Computed values

Within hybrid DFT (HSE06), O interstitial in a TiN(001)/monoclinic HfO₂(010)/TiN(001) stack containing 7.5 additional O per nm² (in the electrode's outer plane at interface 2, 9.4×10¹³ per cm²) (remark: one site in one model; the defect moves or rebonds away from this site; includes a wider rearrangement of the stack; only its sign was checked against measurements) is found to have a Δφ_bn (positive if EWF rises) of -0.01 eV. Dicarbonyl(methylcyclopentadienyl)(nitrosyl)molybdenum adsorbed on methylated a-SiO₂ representing SiOCH, with surface densities of 2.8 nm⁻² for Si-CH₃ and 1.4 nm⁻² for OH (1.45 nm² cell, gas at 10 Pa) was studied in transition-state theory on r2SCAN+rVV10 (remark: not checked against measurements; one patch of a glass that a learned potential made; the slab may have a lower form), where its log10 of the equilibrium fractional coverage by the intact molecule at 250 °C, ignoring reactions equals -7.5. the gas-phase reaction MoH2Cp2 → MoCp2 + H2 was studied in RPBE//ωB97M-V (remark: the same calculation in ωB97M-V missed its lab check on main-group barriers; a bond opens before this saddle, over an unknown barrier; the products need a change of spin), where its transition-state enthalpy relative to reactants at 298 K, one step equals 140.0 kJ/mol. gaseous GaCl(NMe3) (name: chloro(trimethylamine)gallium) was studied in binary-encounter-Bethe (BEB) theory on Hartree-Fock orbitals with an ωB97M-V threshold (remark: not checked against measurements), where its total electron impact ionisation cross-section at 70 eV equals 16.8 Å², its total electron impact ionisation cross-section at 100 eV equals 16.3 Å², its total electron impact ionisation cross-section at 200 eV equals 13.0 Å², its total electron impact ionisation cross-section at 500 eV equals 7.74 Å² and its total electron impact ionisation cross-section at 1000 eV equals 4.76 Å². Within PBEsol ΔSCF on r2SCAN+rVV10 geometries, a surface O atom (bonded to Ga, and to Si of the adsorbate; level with the adsorbate-free surface's top heavy atom) beside the adsorbed product of the step O-SiH3* + H2O → O-SiH2(OH)* + H2 (earlier: SiH3(NiPr2) binds at O-H and loses NiPr2 as HNiPr2) on amorphous InGaZnO₄ with 6.9 OH groups/nm² (coverage 0.86 per nm²) (remark: its lab check passed, but had no case like this; one small patch, and a learned potential made the glass; the surface is metastable, as it has a lower form; the product may have lower forms) is found to have an O 1s binding energy (referenced to the vacuum level of the adsorbate-free surface, calibrated to one measured line) of 536.06 eV and an O 1s CLS relative to the substrate component of 1.41 eV. H₂O(a) + I(a) → HI(a) + OH(a) on tetragonal MoSi₂(112) (Si-terminated) was studied in rev-vdW-DF2 (remark: this method missed its lab check; the top lies below the separated reactants or products), where its ΔE‡ from the separately adsorbed reactants equals 0.35 eV. the asymmetric 77° grain boundary (1 0 0)/(3 -2 6) in MnP-type NiSi was studied in RPBE (remark: not checked against measurements), where its grain boundary formation energy equals 1.06 J m-2. the rutile polymorph of TiO₂ ((111) film strained 50% of the way to the lattice of WO2, space group C2/c, the ideal rutile cell's axes a ≤ b) was studied in DFT (PBEsol) (remark: not checked against measurements), where its unit cell parameter a equals 4.670 Å, its unit-cell dimension b equals 4.670 Å, its cell length c equals 2.926 Å, its unit-cell volume per formula unit (V/Z) equals 31.89 Å3 and its maximum deviation of the cell angles from 90° equals 1.8 deg. the reaction CH3CHCHCH2* → CH2CHCHCH2* + H* on Rh(111) was studied in harmonic transition-state theory on rev-vdW-DF2 (remark: this method missed its lab check on barriers), where its base-10 logarithm of the forward reaction rate constant in s⁻¹ at 200 °C equals 8.0, its base-10 logarithm of the forward reaction rate constant in s⁻¹ at 300 °C equals 8.8, its base-10 logarithm of the forward reaction rate constant in s⁻¹ at 400 °C equals 9.4 and its log10 of the reverse rate coefficient in s⁻¹ per surface site at 300 °C, for unit coverages of the reacting species equals 6.6. Within HISS, a Si dangling bond (backed by three Si, a centre of the Pb family) with B in place of the Si near the interface of SiO₂ on (001)-oriented Si (structure model 3) (0.9 Å into the Si from interface 1) (remark: one site in one model; shallow levels aren't counted) is found to have a stable charge state at the Si VBM of 0.00 e and a charge state of lowest formation energy at the Si conduction band minimum of -1 e. Within BEEF-vdW on rescaled rev-vdW-DF2 geometries, a single O dopant replacing a host atom 2.4 Å under the Al(111) surface (O relaxes off the site) (remark: the same calculation in rev-vdW-DF2 missed its lab check on pure metals; metastable, as the impurity lies lower away from the site) is found to have a ΔE for host + H₂O(g) → host with O replacing one Al + H₂(g) + Al(s) of -0.59 eV and an energy of the impurity at this site relative to the same kind of site 4.7 Å deep (negative means more stable here) of -0.19 eV. surface decomposition of SiBrCl₃* to SiCl₃* + Br* on the Si termination of TiSi₂(111) in the C54 phase was studied in harmonic transition-state theory on RPBE//rev-vdW-DF2 (remark: the reactant is unbound in this method, so this means little), where its base-10 logarithm of the forward reaction rate constant in s⁻¹ at 200 °C equals 5.1, its base-10 logarithm of the forward reaction rate constant in s⁻¹ at 300 °C equals 6.4 and its base-10 logarithm of the forward reaction rate constant in s⁻¹ at 400 °C equals 7.3. Within r2SCAN on HSE06 geometries, Re in an interstitial position in Si (charge 0, spin 1/2, about D2 symmetry, nucleus: Si with 4 Si at 2.35 to 2.36 Å, 5.95 Å from the atom with the most spin, mean of 4 alike) (remark: sensitive to the k-mesh; the isotropic part lacks core polarization) is found to have an A_iso(²⁹Si) of -16.3 MHz and an anisotropic ²⁹Si hyperfine constant b (A∥ = a + 2b) of -0.91 MHz. Within HSE06 on r2SCAN geometries, a Zn atom (bonded to 5 O; 3.80 Å from the defect) at an O vacancy (charge +2; the missing O was bonded to 4 In; nearest metals In at 2.1 Å, In at 2.2 Å, In at 2.4 Å, In at 2.8 Å and In at 3.6 Å) in amorphous In-Zn-O with In:Zn = 5:1 (remark: such values missed their lab check; a learned potential made the glass) is found to have a ⁶⁷Zn C_Q of 29.7 MHz. N,N'-diisopropylacetamidine adsorbed on hydroxylated α-Al2O3(0001), with 15.3 bridging OH per nm² (coverage 0.73 per nm², intact) was studied in r2SCAN+rVV10, where its net Bader charge of the adsorbate equals 0.02 e and its adsorbate-induced shift of the vacuum level equals -0.07 eV. In-site-doped InAs (F-43m) with 6.6×10²⁰ Sn atoms per cm³ (3.7% of that sublattice) (periodic array of neutral dopants, at the undoped r2SCAN+rVV10 lattice, no spin-orbit coupling) was studied in HSE06 on r2SCAN geometries (remark: this method missed its lab check; the sampled k-points may miss some valleys), where its electron optical effective mass equals 0.235 m_e and its unscreened plasma frequency equals 1.96 eV. Within r2SCAN ΔSCF on r2SCAN+rVV10 geometries, a surface Si atom (bonded to 2 Si, and to O of the adsorbate; 0.6 Å below the adsorbate-free surface's top heavy atom) beside reacted MoO2Cl2 (split into ClMoO2 (on Ge and Si) and Cl (on Si)) on bare Si0.5Ge0.5(100), with buckled dimers (p(2×2)) (coverage 0.82 per nm²) (remark: its lab check passed, but had no case like this; one random arrangement of the alloy; other products may be lower) is found to have a Si 2p3/2 binding energy (referenced to the vacuum level of the adsorbate-free surface, calibrated to one measured line) of 105.25 eV, a Si 2p3/2 CLS relative to the substrate component of 1.04 eV, a Si 2p3/2 CLS in the initial-state approximation, relative to the substrate peak of 0.77 eV and a core-hole screening contribution to the Si 2p3/2 BE shift relative to the substrate signal of 0.27 eV. Within ωB97M-V//ωB97X-D3(BJ), the gas-phase dissociation Ni(O2CH)⁺ → Ni⁺ + O2CH (remark: not checked against measurements) is found to have a dissociation energy D_0 of 3.40 eV. Within ωB97M-V/SMD//B3LYP-D4, the second intermediate in the aqueous cleavage of the Si-O bond of Si(OSiH3)(OH)2-OSiH3 (a cluster model of SiO2) by water (helped by H3PO4) (3 further explicit waters, etchant at 1 mol/L, associative path; at this point: adduct) is found to have a Si-O WBO (bond to leaving group) of 0.50, a q_IAO(central Si) of 1.86 e and an IAO charge on the leaving O of -0.99 e. Within rev-vdW-DF2, the reaction cyclo[CH2CH2CH2CH2CH]* → cyclo[CH2CH2CH2CHCH]* + H* on Al/Ir-terminated IrAl(110) (remark: this method missed its lab check) is found to have an E_a from the adsorbed reactant of 0.46 eV. the gas-phase oxidative addition Ru(CO)3 + N2H4 → Ru(NH2)2(CO)3 was studied in transition-state theory with Eckart tunneling on PBE0-D3(BJ)//ωB97X-D3(BJ) (remark: the same calculation in ωB97M-V missed its lab check on rates; spin-contaminated; a lower saddle may exist; may be far slower at low pressure), where its common logarithm of the high-pressure limiting rate coefficient in cm³ molecule⁻¹ s⁻¹ at 100 °C equals -13.9, its common logarithm of the high-pressure limiting rate coefficient in cm³ molecule⁻¹ s⁻¹ at 200 °C equals -14.1, its common logarithm of the high-pressure limiting rate coefficient in cm³ molecule⁻¹ s⁻¹ at 300 °C equals -14.2 and its common logarithm of the high-pressure limiting rate coefficient in cm³ molecule⁻¹ s⁻¹ at 400 °C equals -14.2. the gas-phase dissociative ionization e⁻ + YH(NHMe)2 → YH(NHMe)⁺ + NHMe + 2 e⁻ was studied in ωB97M-V//ωB97X-D3(BJ) (remark: not checked against measurements), where its reaction threshold energy from thermochemistry at 0 K equals 9.55 eV. Within HSE06 on r2SCAN geometries, Sb-doped 3C-SiC (F-43m) with 3.12% of the C sites substituted (1.5×10²¹ cm⁻³) (periodic array of neutral dopants, at the undoped r2SCAN lattice, no spin-orbit coupling) (remark: not checked against measurements) is found to have a n/N_D of 1 and a calculated undoped host band gap of 2.223 eV. Within ωB97M-V/SMD//B3LYP-D4, the attack of HF₂⁻(aq) that breaks the Ga–O bond of Ga(OH)₂(H₂O)-OSi(OH)₃ (a cluster representing gallium silicate) (3 further explicit waters, etchant at 1 mol/L, a path on which the metal first binds the new group) (remark: this method missed its lab check; includes the metal's uptake of water; the metal may hold too few waters; forms with a further bridge, which can be much lower, were left out) is found to have a ΔG(separated reactants → Int3, 25 °C) with the bond unbroken and a new metal-bound group other than H₂O of -31.6 kJ/mol, a Gibbs free energy change at 25 °C on going from the separated reactants to transition state 4 (breaking of the Ga-O bond) of -26.9 kJ/mol and a Gibbs free energy of the product complex relative to the separated reactants at 25 °C of -31.9 kJ/mol. HfO₂ (polar orthorhombic Pca2₁) doped with Mn on 6.25% of the cation sublattice and charge-balanced by vacancies on 3.12% of O sites (stress-free, one quasi-random Hf30Mn2O62 cell) was studied in DFT (r2SCAN) (remark: not checked against measurements), where its ε_∞ (mean) equals 4.67. An In atom (bonded to 6 O; 3.39 Å from the defect) at interstitial H (charge +1; as a hydroxyl; nearest metals In at 2.5 Å, In at 2.7 Å, Ga at 2.7 Å, In at 2.8 Å and In at 2.9 Å) in amorphous In-Ga-Zn oxide (In:Ga:Zn = 10:1:1) was studied in DFT (r2SCAN) (remark: not checked against measurements; a learned potential made the glass; includes a lasting rearrangement of the glass; without the cell's charged background, about 0.2 eV higher per unit of positive charge; with the core hole its sign may differ), where its In 1s XPS binding energy shift (initial-state approximation) referenced to the mean of all In sites in the defect-free film equals -0.09 eV and its initial-state In 1s core-level shift (CLS) from the same atom's binding energy in the pristine structure equals 0.18 eV. SiH₂F₂* → SiHF₂* + H* on Mo(321) was studied in harmonic transition-state theory on optB88-vdW//rev-vdW-DF2 (remark: the same calculation in rev-vdW-DF2 missed its lab check on barriers; it probably has a faster way to split), where its base-10 logarithm of the forward reaction rate constant in s⁻¹ at 200 °C equals 12.9, its base-10 logarithm of the forward reaction rate constant in s⁻¹ at 300 °C equals 12.9, its base-10 logarithm of the forward reaction rate constant in s⁻¹ at 400 °C equals 12.9, its log10 of the reverse rate coefficient in s⁻¹ per surface site at 300 °C, for unit coverages of the reacting species equals 6.2 and its log10 of the reaction probability per incident gas molecule at 300 °C equals 0.0. The reaction MoCl5 → MoCl4* + Cl* at a full inhibitor layer of butanethiol (bound by BuSH → C4H9S* + ½ H2; 5.7 per nm²) on bare Ru(0001) (1.57 nm² cell, gas at 10 Pa) was studied in transition-state theory on rev-vdW-DF2//r2SCAN+rVV10 (remark: not checked against measurements; each molecule is taken to wait as the bound ion; from a constrained structure, not a true saddle; its electronic state is in doubt; the inhibitors move aside, over an unknown barrier; the top may be a constrained point on the way into the layer; with estimated vibrations), where its log10 of the back-reaction rate constant in s⁻¹ at 400 °C equals -6.0 and its lg of the reactive collision probability at the surface at 400 °C equals -16.0. antipolar orthorhombic (Pbca) HfO2 with Ca on 3.12% of the cation sites and compensating vacancies on 1.56% of the O sites (clamped to the polar phase's (111) plane at -3% biaxial strain, in its own lowest orientation, one quasi-random Hf31CaO63 cell) was studied in DFT (r2SCAN) (remark: not checked against measurements), where its minimum pseudocubic lattice parameter equals 4.963 Å, its intermediate pseudocubic lattice parameter equals 5.035 Å and its largest pseudocubic lattice parameter equals 5.181 Å. the gas-phase abstraction Rh(Me-amd)(CO)2 + OH → Rh(CH3NC(CH2)NCH3)(CO)2 + H2O (Me-amd: N,N'-dimethylacetamidinate) was studied in PW6B95-D3(BJ)//ωB97X-D3(BJ) (remark: the same calculation in ωB97M-V missed its lab check on activation energies), where its enthalpy of activation at 298 K (doublet pathway, from separated reactants) equals -28.7 kJ/mol. Within rev-vdW-DF2, the reaction Cu(iPr-amd)* + H* → Cu* + HiPr-amd* on Al-terminated θ-CuAl2(001) (HiPr-amd: N,N'-diisopropylacetamidine, iPr-amd: N,N'-diisopropylacetamidinate) (remark: this method puts whole depositions too far uphill; the surface itself rearranges) is found to have a ΔE_r (each adsorbed species calculated separately) of 0.07 eV. gaseous LaCp2(SiH3) was studied in PBE0-D3(BJ), where its molecular dipole moment equals 5.97 D, its HOMO energy level equals -5.58 eV, its calculated energy difference between the LUMO and the HOMO equals 3.95 eV, its ZPVE equals 498.8 kJ/mol, its entropy at 298 K and standard pressure equals 498 J/(mol K) and its harmonic vibrational frequency of the most intense IR band equals 2100 1/cm.